Computed values

tetragonal Ge1 La2 Ru2 Si1 (P4mm) was studied in HSE06 hybrid DFT, where its calculated bandgap energy equals 0.00 eV. Within DFT (PBEsol), a (101)-oriented tetragonal Ba1 Sr4 Zn1 surface (P4/mmm) (11.6 Å thick layer) is found to have a calculated bandgap energy of 0.00 eV. The (110) surface of Cu5Al4 (I4/mmm) (5.6 Å film) was studied in DFT (PBEsol), where its calculated bandgap energy equals 0.00 eV. Within r2SCAN meta-GGA, a (001)-oriented tetragonal N4 Ta1 Zr4 surface (I4/m) (9.2 Å thick layer) is found to have a calculated bandgap energy of 0.00 eV. a (010)-oriented orthorhombic Hf1 N2 Zr1 surface (Pmmn) (9.0 Å thick layer) was studied in DFT (PBEsol), where its calculated bandgap energy equals 0.00 eV. Within HISS, the (100) surface of MgGa2Al2 (I4/mmm) (8.2 Å film) is found to have a calculated bandgap energy of 0.00 eV. orthorhombic Cs2 K1 Li3 O12 Se3 (Imm2) was studied in SCAN+rVV10, where its calculated bandgap energy equals 4.69 eV. A slab model of the (100) surface of In3 Ru1 (ca. 7 Å thick, outermost indium exchanged for gallium) was studied in DFT (PBEsol), where its calculated bandgap energy equals 0.00 eV. Within HISS, a (010)-oriented orthorhombic Ba1 Mg1 O2 surface (Pnma) (5.2 Å thick layer) is found to have a calculated bandgap energy of 3.75 eV. a (110)-oriented tetragonal Cu1 In1 Sn2 surface (P4/mmm) (4.5 Å thick layer) was studied in AM05, where its calculated bandgap energy equals 0.00 eV. LuNbO4 (P2/c) was studied in HSE06@PBE, where its calculated bandgap energy equals 5.47 eV. Within HSE06 hybrid DFT, a (010)-oriented monoclinic Bi1 La3 N1 P1 surface (P2_1/m) (4.3 Å thick layer) is found to have a calculated bandgap energy of 0.80 eV. Within DFT (PBEsol), a (11-20)-oriented hexagonal Fr1 O2 Y1 surface (P6_3/mmc) (7.1 Å thick layer) is found to have a calculated bandgap energy of 1.90 eV. IrRhAl4 (C2/m) was studied in HSE06 hybrid DFT, where its calculated bandgap energy equals 0.00 eV. a (110)-oriented tetragonal Ag1 Au4 Nb1 surface (P4/mmm) (8.1 Å thick layer) was studied in r2SCAN+SOC, where its calculated bandgap energy equals 0.00 eV. Within r2SCAN meta-GGA, a (110)-oriented tetragonal Se4 V5 surface (I4/m) (13.0 Å thick layer) is found to have a calculated bandgap energy of 0.00 eV.